Computed values

[r2SCAN+rVV10] KCaZnBr₅ (space group #15): zz component of the K electric-field-gradient tensor in its principal axis system = 1.88 ×10²¹ V/m², asymmetry parameter η of the K EFG tensor = 0.32, unsigned quadrupole coupling constant (QCC) of K = 2.75 MHz, highest pure quadrupole resonance frequency of potassium = 1.40 MHz, zz component of the Ca electric-field-gradient tensor in its principal axis system = -2.59 ×10²¹ V/m², asymmetry parameter η of the Ca EFG tensor = 0.19